The (1 1 0) surface plane of ordered Ta₀.₅Nb₀.₅W (P4/mmm) (4.5 Å slab) was studied in PBEsol+DMFT, where its computed energy gap equals 0.0 eV.
AgAuK₂O₄ (Amm2) was studied in HSEsol, where its computed energy gap equals 2.3 eV.
Within r²SCAN+SOC, the (1 0 0) surface plane of Al₃MoTi₂ (Cmmm) (8.1 Å slab) is found to have a computed energy gap of 0.0 eV.
Within GGA-PBEsol, the (0 1 0) surface plane of Ga₂Zn₃Ag₃ (C2/m) (8.5 Å slab) is found to have a computed energy gap of 0.0 eV.
A thin film exposing the (110) face of NbTi (≈10 Å thick, Nb → Ta substitution at the outermost Nb sites) was studied in DFT-LDA, where its computed energy gap equals 0.0 eV.
The (001) surface of YIrO4 (P21/c) (3.6 Å film) was studied in r²SCAN, where its computed energy gap equals 0.8 eV.
Within GGA-PBEsol, the (1 1 0) surface plane of ordered Ga₀.₅In₀.₅As (Pmc2₁) (10.7 Å slab) is found to have a computed energy gap of 0.8 eV. When Ga0.5In0.5As (alloy) is measured, the band gap is 0.8 eV (polycrystal, 100 K, direct, n = 5e16 to 2.5e18 cm-3, photoconductivity).
Within vdW-DF2, the (112̄0) surface plane of PtLaSbO₆ (P312) (5.3 Å slab) is found to have a computed energy gap of 1.0 eV.
MgCuAs (P63mc) was studied in HSEsol, where its computed energy gap equals 0.3 eV.
A two-dimensional crystal of MoWS₃Te (Pm) (1-layer) was studied in GW (G0W0@PBE), where its computed energy gap equals 2.3 eV.
Within WC, the (10-10) surface of Ti2Co3Ga (P-3m1) (3.5 Å film) is found to have a computed energy gap of 0.0 eV.
CuLaS₂ (P3m1) was studied in PBEsol+D3(BJ), where its computed energy gap equals 1.6 eV.
Within HISS+SOC, the (100) surface of Ti2Pt2Pd (P4/mbm) (14.6 Å film) is found to have a computed energy gap of 0.0 eV.
Cd₃ZnHg₂Mg₂S₈ (Pm) was studied in PBE0, where its computed energy gap equals 2.5 eV.
A (010) film of SiS2 (about 12 Å thick, with O for the outermost S) was studied in HISS, where its computed energy gap equals 4.7 eV.
Within HSE, a thin film exposing the (010) face of SnAgAu₄ (≈13-Å-thick layer, indices in the ordered crystal's lattice basis) is found to have a computed energy gap of 0.0 eV.
Within vdW-DF-C09, the (1 0 0) surface plane of CoIr₃ (Imm2) (4.0 Å slab) is found to have a computed energy gap of 0.0 eV.
BaSrCa2Zn2N4 (Amm2) was studied in HISS, where its computed energy gap equals 1.9 eV.
Within optB88-vdW, BaSrO2 (P-6m2) is found to have a computed energy gap of 2.7 eV.
A thin film exposing the (100) face of BiPd₂Ca₂ (~8 Å thick, indexed on the ordered crystal's axes, outermost Ca replaced by Ba) was studied in HSE, where its computed energy gap equals 0.0 eV.
The (1 1 0) surface plane of SnGe₂ (Imma) (11.9 Å slab, dangling bonds saturated with H) was studied in HSEsol, where its computed energy gap equals 1.2 eV.
Within AM05, Sr₂MgCd₃Sb₂Bi₂ (Cm) is found to have a computed energy gap of 0.0 eV.
The (100) surface of SrCaHgAs2 (Cmc21) (8.7 Å film) was studied in HSE, where its computed energy gap equals 1.0 eV.
Within r²SCAN, Ga₂ZnY₃ (P4/mmm) is found to have a computed energy gap of 0.0 eV.